Computed values

Within HSE06, chalcopyrite TlCuS2 [I-42d] is found to have a calculated Eg of 0.0 eV.
rhombohedral Pt2MnLa [R-3m, no. 166] was studied in r2SCAN, where its volume-normalised absorption cross-section of a small spherical particle in water over 400–700 nm equals 14 μm²/μm³ and its volume-normalised absorption cross-section of a small spherical particle in water over 700–1350 nm equals 5.6 μm²/μm³.
hexagonal SrO (strontium oxide) [P63/mmc, no. 194] was studied in r2SCAN, where its stiffness coefficient c11 equals 98.3 GPa, its stiffness coefficient c12 equals 78.8 GPa, its stiffness coefficient c13 equals 40.9 GPa, its stiffness coefficient c33 equals 162 GPa and its stiffness coefficient c44 equals 44.6 GPa.
Within r2SCAN, orthorhombic AlGa2Mg [Pnma, no. 62] is found to have an imaginary part of the interband dielectric function at 0.5 eV of 125, an imaginary part of the interband dielectric function at 0.75 eV of 107, an imaginary part of the interband dielectric function at 1 eV of 95, an imaginary part of the interband dielectric function at 1.25 eV of 81, an imaginary part of the interband dielectric function at 1.5 eV of 61 and an imaginary part of the interband dielectric function at 2 eV of 39.
Zr6ZnTe2 [P-62m] was studied in r2SCAN, where its reflectance dip wavelength equals 460 nm and its reflectance R(λ_dip) equals 47 %.
Within r2SCAN, tetragonal Al2Pd2NiMnTi2 [P-4m2, no. 115] is found to have a formation energy per atom of -0.6 eV atom⁻¹.
Within r2SCAN, monoclinic Li2NaSiF8 [P2/m, no. 10] is found to have a hole effective mass along a direction 15° from [10−1] of 4.6 m_e, a hole effective mass along a direction 16° from [101] of 12 m_e and an effective hole mass parallel to b of 22 m_e.
monoclinic NpNaN2 [C2/m, no. 12] was studied in r2SCAN, where its E(VB) − E(VB−1) in the spin channel of the valence-band maximum equals 0.00 eV.
Within r2SCAN, tin-119 Mössbauer spectra of tetragonal Sn3CuPd12 [P4/mmm, no. 123] is found to have an average Mössbauer isomer shift (IS) referenced to CaSnO3 or SnO2 of 1.63 mm/s.
Within r2SCAN, Mg6CrS8 [Fm-3m] is found to have a volume-normalised absorption cross-section of a small spherical particle in water over 400–700 nm of 2.5 μm²/μm³ and a volume-normalised absorption cross-section of a small spherical particle in water over 700–1350 nm of 8.8 μm²/μm³.
Within r2SCAN, rhombohedral AuRhNi2Sc4 [R-3m, no. 166] is found to have a calculated band gap in the presence of spin-orbit coupling of 0.00 eV.
orthorhombic Ni4La3Ca3 [Amm2, no. 38] was studied in r2SCAN, where its perceptual lightness L* equals 80, its CIELAB red-green coordinate a* equals -2, its b* value equals 3 and its chroma C* equals 3.